DFT results

With anisotropic Eliashberg theory in PBEsol, we obtain for LaRu₂Si₂ (I4/mmm, tetragonal) a superconducting temperature by anisotropic Eliashberg theory of 0.0 K.
Calculations on CaIn₅Sn₂ (I4/mmm, tetragonal) with anisotropic Eliashberg theory in PBEsol yield a superconducting temperature by anisotropic Eliashberg theory of 4.5 K.
With anisotropic Eliashberg theory in PBEsol, we obtain for KGa2Ge2 (I4/mmm) a superconducting temperature by anisotropic Eliashberg theory of 0.5 K.
Calculations on Al₆ScTi (Fm-3m, cubic) with anisotropic Eliashberg theory in PBEsol yield a superconducting temperature by anisotropic Eliashberg theory of 0.0 K.
With anisotropic Eliashberg theory in PBEsol, we obtain for InPo (Fm-3m) a superconducting temperature by anisotropic Eliashberg theory of 1.6 K.
With anisotropic Eliashberg theory in PBEsol, we obtain for Al₆LiTi (Fm-3m, cubic) a superconducting temperature by anisotropic Eliashberg theory of 0.0 K.
With anisotropic Eliashberg theory in PBEsol, we obtain for HfN₃Ti₂ (Immm, orthorhombic) a superconducting temperature by anisotropic Eliashberg theory of 8.4 K.
With anisotropic Eliashberg theory in PBEsol, we obtain for AcTc2Si2 (I4/mmm) a superconducting temperature by anisotropic Eliashberg theory of 3.3 K.